DFT results

At the DD-RSH-CAM level, cubic BaSrZrMnO<sub>6</sub> (#216) (remark: not the ground state) shows a theoretical bandgap energy of 3.58 eV. At the HSEsol level, the (11-20) surface of Sc2Te3 (R-3) (14.1 Å film) shows a theoretical bandgap energy of 1.19 eV. According to PBEsol, the (11-20) surface of rhombohedral RuIrNi<sub>2</sub>Al<sub>4</sub> (#166) (film thickness 10.4 Å) has a theoretical bandgap energy of 0.00 eV. According to HSEsol, Ni4Si (I4/m) has a theoretical bandgap energy of 0.00 eV. According to HSE06, monoclinic Al<sub>6</sub>N<sub>2</sub>P<sub>3</sub>As (#8) has a theoretical bandgap energy of 1.18 eV. At the HSE03 level, the (100) surface of monoclinic CrP<sub>2</sub> (#12) (film thickness 7.1 Å) shows a theoretical bandgap energy of 0.00 eV. At the HSE06 level, Cd2TaPd9 (P4/mmm) shows a theoretical bandgap energy of 0.00 eV. At the HSE06 level, orthorhombic CoVO<sub>4</sub> (#63) shows a theoretical bandgap energy of 3.11 eV. According to HISS, the (11-20) surface of Sc2AsSe (R-3m) (9.5 Å film) has a theoretical bandgap energy of 0.00 eV. According to HISS+SOC, orthorhombic Na<sub>2</sub>PtS<sub>2</sub> (#71) has a theoretical bandgap energy of 2.42 eV. At the mBEEF level, the (11-20) surface of rhombohedral KTlCl<sub>2</sub> (#160) (film thickness 4.3 Å) shows a theoretical bandgap energy of 4.27 eV. At the r²SCAN level, the (010) surface of orthorhombic K<sub>2</sub>PdF<sub>3</sub>Br (#38) (film thickness 14.8 Å) shows a theoretical bandgap energy of 1.10 eV. According to r²SCAN, cubic Ba<sub>3</sub>SiS<sub>5</sub> (#215) has a theoretical bandgap energy of 3.23 eV. At the DD-r2SCANH level, scheelite-type LuVO<sub>4</sub> (#88) shows a theoretical bandgap energy of 5.02 eV. Experimentally, LuVO4 (I41/amd) has a band gap of 3.8 eV (single crystal). At the rev-vdW-DF2 level, monoclinic ZnInGa (#12) shows a theoretical bandgap energy of 0.00 eV. At the LDA level, the (110) surface of cubic K<sub>2</sub>NiF<sub>6</sub> (#225) (film thickness 11.4 Å) shows a theoretical bandgap energy of 1.17 eV.